Compound	Symmetry	System	Method	Remark	Result
Nb₃S₄	P6₃/m	palladium atom occupying a niobium lattice site, 1 in 12	DFT (r2SCAN)	-	a-axis length 9.714 Å; c lattice constant 3.409 Å; average nearest-neighbor distance at the 8-coordinate dopant site 2.685 Å; ΔV_atom/V_atom 1.485 %
IrCoGa2	P4/mmm	Rh substituting for Co, 1 in 8	DFT (r2SCAN)	-	density of states N(E) averaged over approximately E_F ± 0.4 eV 0.283 states/eV per atom; spin polarization near the Fermi level 15.67 %; largest local magnetic moment (spin contribution) 1.069 Bohr magnetons
Rh₅Pt₃ (110) surface	P4/mmm	3.8 Å film	DFT (r2SCAN)	-	work function Φ 5.6 eV
Sr₂Pd₄As₃	I4̄m2	cobalt atom occupying a palladium lattice site (3-fold site), 1 in 20	DFT (PBEsol)	-	density of states N(E) averaged over approximately E_F ± 0.4 eV 0.458 states/eV per atom
SrMg₂Rh₂	P4/mbm	neutral strontium-on-magnesium antisite defect, 30-atom cell, from the pure elements	DFT (PBEsol)	-	energy of formation 1.2 eV
TlSbO4	Cmmm	(010) surface, 10.8 Å film	GW (G₀W₀@r2SCAN)	-	calculated band gap 1.9 eV
BaSr₃Sb₂O (100) surface	I4mm	12.4 Å film	BLYP+D3	-	work function Φ 1.7 eV
KRuS₃	R3̄m	-	r2SCAN-L	-	average volume per atom 23 Å³/atom
TiTaMo2	P4mm	(110) surface, 11.1 Å film	DFT (PBEsol)	-	surface energy σ 2.7 J/m²
CaZn₂Sn₂	P4/nmm	neutral zinc-on-tin antisite defect (4-fold site), 30-atom cell	vdW-DF2	-	density of states N(E) averaged over approximately E_F ± 0.4 eV 0.270 states/eV per atom
CaAgF₄	I4/mcm	-	BEEF-vdW	-	density of states N(E) averaged over approximately E_F ± 0.4 eV 0.443 states/eV per atom
VCrIrSi	F-43m	(110) surface, 6.2 Å film	DFT (PBEsol)	doubtful	surface energy σ 2.5 J/m²
wolframite-type ScTaO4	P2/c	K substituting for Sc, 1 in 8	DFT (r2SCAN)	-	total magnetic moment per cell 2 Bohr magnetons; largest local magnetic moment (spin contribution) 0.469 Bohr magnetons
ScGeTaO6	P42nm	-	HSE12	-	calculated maximum bandgap in the neighbourhood of the Fermi energy 4.532 eV; calculated energy separation between the highest filled and lowest empty states 4.532 eV
In₄AlP₂Sb₃	Imm2	-	PET-OMat-S (machine-learned potential)	-	B_0 46 GPa
Fr₂RbGaF₆	Fm3̄m	germanium atom occupying a gallium lattice site, 1 in 4	SCAN+rVV10	doubtful: it includes the strain energy of another functional's geometry	substitution energy E_sub 3.1 eV
Rh₂Pt₃	I4/mmm	neutral missing rhodium atom, 45-atom cell	DFT (PBEsol)	-	density of states N(E) averaged over approximately E_F ± 0.4 eV 1.530 states/eV per atom
HfGeO₄	I4₁/amd	neutral interstitial hydrogen atom, 36-atom cell, from the pure elements	r2SCAN+rVV10	-	energy of formation 2.2 eV
Hf3Ru2Pd	-	(101) film, about 12 Å thick ({310} on the underlying cubic axes), with Co for the outermost Ru	hybrid DFT (HSE06)	-	density of states N(E) averaged over approximately E_F ± 0.2 eV 0.474 states/eV per atom; spin polarization near the Fermi level 16.33 %; largest local magnetic moment (spin contribution) 1.506 Bohr magnetons
Sr₂Pd₃InGe₄	P4̄m2	neutral missing strontium atom, 30-atom cell	DFT (r2SCAN)	-	average outward relaxation of the first-neighbor shell around the defect -0.023 Å; max. displacement of host atoms 0.104 Å
alpha-Zn₃V₂O₈	-	iron atom occupying a vanadium lattice site, 1 in 4	r2SCAN+rVV10	doubtful: the cell isn't fully relaxed	substitution energy E_sub 6.0 eV
SrRuGa (101) surface	P4/nmm	15.1 Å film	optB88-vdW	-	work function Φ 3.9 eV
L12-ordered Fe₃Pt	-	chromium atom occupying an iron lattice site, 1 in 24	DFT (PBEsol)	doubtful	substitution energy E_sub -0.5 eV
NbNiGe	Pnma	(100) surface, 9.4 Å film	DFT (r2SCAN)	-	surface energy σ 2.7 J/m²